Simulation summary

Compound & Space group & Theory & Result \\
\hline
AlCaZn$_3$ & #107 & r2SCAN & product of resistivity and electron mean free path along the least favourable axis 10.6 ×10⁻¹⁶ Ω m² \\
IrPd5 & P-6m2 & r2SCAN & product of resistivity and electron mean free path along the least favourable axis 12.3 ×10⁻¹⁶ Ω m²; spin polarization of the current 0.0 % \\
Se$_3$SiSn & #162 & r2SCAN+rVV10 & product of resistivity and electron mean free path along the least favourable axis 40.0 ×10⁻¹⁶ Ω m² \\
InNdPt & #189 & r2SCAN & product of resistivity and electron mean free path along the least favourable axis 23.1 ×10⁻¹⁶ Ω m² \\
Al$_6$GaZn$_8$ & #147 & r2SCAN & product of resistivity and electron mean free path along the least favourable axis 10.5 ×10⁻¹⁶ Ω m² \\
YMg6Zr & P-6m2 & r2SCAN & product of resistivity and electron mean free path along the least favourable axis 25.0 ×10⁻¹⁶ Ω m² \\
Ba$_3$CaPd$_2$ & #12 & r2SCAN+rVV10 & product of resistivity and electron mean free path along the least favourable axis 64.2 ×10⁻¹⁶ Ω m² \\
MoPtV$_2$ & #123 & r2SCAN & product of resistivity and electron mean free path along the least favourable axis 18.7 ×10⁻¹⁶ Ω m² \\
HfSb$_4$Zr$_3$ & #146 & r2SCAN & product of resistivity and electron mean free path along the least favourable axis 20.2 ×10⁻¹⁶ Ω m² \\
LaMnSb$_2$ & #129 & r2SCAN+rVV10 & product of resistivity and electron mean free path along the least favourable axis 497 ×10⁻¹⁶ Ω m² \\
Ca$_2$GaPd$_4$Sb$_3$ & #115 & r2SCAN & product of resistivity and electron mean free path along the least favourable axis 18.8 ×10⁻¹⁶ Ω m² \\
GeInSr$_2$ & #38 & r2SCAN & product of resistivity and electron mean free path along the least favourable axis 342 ×10⁻¹⁶ Ω m² \\
B$_2$Fe$_2$Rh$_5$Zn & #127 & r2SCAN & product of resistivity and electron mean free path along the least favourable axis 36.5 ×10⁻¹⁶ Ω m²; spin polarization of the current 30 % \\
MnNb$_4$W$_3$ & #123 & r2SCAN & product of resistivity and electron mean free path along the least favourable axis 21.7 ×10⁻¹⁶ Ω m² \\
Fe$_2$In$_3$Sr & #63 & r2SCAN & product of resistivity and electron mean free path along the least favourable axis 109 ×10⁻¹⁶ Ω m² \\
TmAu4 & I4/m & r2SCAN & product of resistivity and electron mean free path along the least favourable axis 17.0 ×10⁻¹⁶ Ω m² \\
Ga$_5$Sc$_3$ & #63 & r2SCAN & product of resistivity and electron mean free path along the least favourable axis 24.5 ×10⁻¹⁶ Ω m² \\
BaSrAu2P2 & P-3m1 & r2SCAN & product of resistivity and electron mean free path along the least favourable axis 735 ×10⁻¹⁶ Ω m² \\
In$_{15}$Mg$_4$Sn & #123 & r2SCAN & product of resistivity and electron mean free path along the least favourable axis 13.9 ×10⁻¹⁶ Ω m² \\
BGeNi$_5$ & #123 & r2SCAN & product of resistivity and electron mean free path along the least favourable axis 11.9 ×10⁻¹⁶ Ω m²; spin polarization of the current -12 % \\
CaNb2Ga4 & I4/mmm & r2SCAN & product of resistivity and electron mean free path along the least favourable axis 18.1 ×10⁻¹⁶ Ω m² \\
Ta3W2Mo & Cmmm & r2SCAN & product of resistivity and electron mean free path along the least favourable axis 7.83 ×10⁻¹⁶ Ω m² \\
NiS$_6$Ta$_3$ & #182 & r2SCAN & product of resistivity and electron mean free path along the least favourable axis 379 ×10⁻¹⁶ Ω m² \\
Fe$_3$Ge$_2$Y & #12 & r2SCAN & product of resistivity and electron mean free path along the least favourable axis 26.6 ×10⁻¹⁶ Ω m²; spin polarization of the current 52 % \\